- CSi7 [P1, No. 1], under -0.75% of biaxial strain in the (001) plane (on the ordered crystal's own axes): r2SCAN average DOS within approximately ±0.4 eV of the Fermi level 0.057 states/eV per atom